Calculated properties

Compound & Case & Functional & Remark & Result \\
\hline
Si substituting for Ga at the As-terminated ErAs(001)/GaAs(001) interface & 1.56×10¹⁴/cm² & HSE & a nearly equal site gives another shift; the Fermi level reaches a band edge; a coarse k-mesh; a lone dopant may differ; an idealized interface; the same calculation in r2SCAN failed its lab check on Si and Ge & change in n-type Schottky barrier height (doped − undoped) -0.59 eV \\
cubic PtSn2(111)/monoclinic Y2SiO5(11-1) & - & r²SCAN+rVV10 & - & shortest nearest-neighbour distance across the interface 2.07 Å; interface dipole barrier 1.58 eV \\
β-Mg2Si(111)/hexagonal WSe2(0001) & - & r²SCAN+rVV10 & - & separation work 0.43 J m⁻²; shortest nearest-neighbour distance across the interface 2.81 Å; interface dipole barrier -0.89 eV \\
NbRh on SiGe(110) & - & r²SCAN with HSE06 band edges & this method failed its lab check & Schottky barrier to the conduction band 0.71 eV; Schottky barrier to the valence band 0.33 eV \\
monolayer phosphorene on Cu(110) & - & r²SCAN+rVV10 with HSE06 band edges & the sheet didn't stay whole; this method failed a lab check: a barrier's change between two contacts, against spectra & Schottky barrier to the conduction band 0.432 eV; Schottky barrier to the valence band 1.086 eV \\
monoclinic ZrS3(001)/cubic AlSb(110) & - & r²SCAN+rVV10 & - & separation work 0.40 J m⁻²; shortest nearest-neighbour distance across the interface 2.27 Å; interface dipole barrier 0.82 eV \\
trigonal GeO2(10-10) covered by hexagonal SrAg5(0001) & - & r²SCAN+rVV10 with HSE06 band edges & this method failed a lab check: a barrier's change between two metals on one substrate & Schottky barrier to the conduction band 1.72 eV; Schottky barrier to the valence band 3.71 eV \\
In0.25Al0.75As0.375P0.625–GaAs heterointerface, coherently strained to (110)-oriented GaAs & - & HSE06 + SOC & - & barrier height for electrons going from In0.25Al0.75As0.375P0.625 to GaAs -0.050 eV; barrier height for holes going from In0.25Al0.75As0.375P0.625 to GaAs -0.652 eV; theoretical bandgap of In0.25Al0.75As0.375P0.625 2.006 eV; theoretical bandgap of GaAs 1.304 eV \\
hexagonal Ti(0001)/tetragonal CdZnTe2(100) [zincblende (110)] & - & r²SCAN+rVV10 & - & shortest nearest-neighbour distance across the interface 2.61 Å; interface dipole barrier -0.07 eV \\
Aea2 Si2CN4(100) on P63/mmc Ti(0001), which rearranged & - & r²SCAN+rVV10 & an idealized interface; this method failed its lab check & inverse interfacial capacitance density in the static limit -4.0 m²/F; static EOT adder with relaxed ions -1.4 Å \\
TiAl2/CdS(0001) Schottky junction & - & r²SCAN & - & interface energy 0.11 J m⁻² \\
Tl(0001)/corundum-structured In2O3(0001) & - & r²SCAN+rVV10 & this method failed a lab check: a work of adhesion's change between two substrates & ideal work of separation (W_sep) 0.95 J m⁻²; work of adhesion Wad (at most 2γ_metal) 0.94 J m⁻² \\
ScAg4/6H-SiC(000-1) Schottky junction & - & r²SCAN & - & interface energy 1.35 J m⁻² \\
InGaAs2/a-Al2Si2O7 interface & - & r²SCAN with hybrid band edges & a learned potential made the glass; this method failed its lab check & electron injection barrier 4.324 eV; hole injection barrier 3.711 eV \\
hexagonal Na3P(0001)/orthorhombic SrCO3(100) & - & r²SCAN+rVV10 with HSE06 band edges & - & barrier height for holes going from Na3P to SrCO3 3.36 eV; barrier height for electrons going from SrCO3 to Na3P -1.88 eV \\
tetragonal Ga2AsP(100) [zincblende (110)]/cubic CuCl(110) & - & r²SCAN+rVV10 with dielectric-dependent hybrid r²SCAN band edges & this method missed its lab check & barrier height for holes going from Ga2AsP to CuCl 0.90 eV; barrier height for electrons going from CuCl to Ga2AsP -0.29 eV \\
Pnma Ni2Si(100) on Aea2 Si2CN4(100) & - & r²SCAN+rVV10 with HSE06 band edges & this method failed a lab check: a barrier's change between two metals on one substrate & Schottky barrier to the conduction band 3.28 eV; Schottky barrier to the valence band 2.49 eV \\
hexagonal AuSn(10-11)/orthorhombic HfSi(001) & - & r²SCAN+rVV10 & - & separation work 2.27 J m⁻²; shortest nearest-neighbour distance across the interface 2.40 Å; work function of AuSn minus that of HfSi 0.86 eV \\
Na(110)/LaAlO3(11−20) & - & r²SCAN+rVV10 with HSE06 band edges & - & Schottky barrier to the conduction band 0.67 eV \\
Na(110)/LiTaO3(10−10) & - & r²SCAN+rVV10 with HSE06 band edges & - & Schottky barrier to the conduction band 0.40 eV \\
amorphous Al0.9Si0.1O1.55 on 4H-SiC & - & dielectric-dependent PBE0 & a learned potential made the glass & theoretical band-gap energy of the gate insulator 7.502 eV \\
YLuO3–Na0.5K0.5NbO3 heterointerface, coherently strained to (001)-oriented GdScO3 & - & a dielectric-dependent hybrid + SOC & - & barrier height for holes going from YLuO3 to Na0.5K0.5NbO3 0.363 eV; theoretical bandgap of YLuO3 6.311 eV; theoretical bandgap of Na0.5K0.5NbO3 3.017 eV \\
2D heterostructure MgAl2Se4/MoTe2 & - & r²SCAN+rVV10 with HSE06 band edges & - & barrier height for electrons going from MoTe2 to MgAl2Se4 0.425 eV \\
CrB-type TaB(010)/corundum-type Cr2O3(01-12) & - & r²SCAN+rVV10 & - & shortest nearest-neighbour distance across the interface 2.15 Å; interface dipole barrier 0.47 eV \\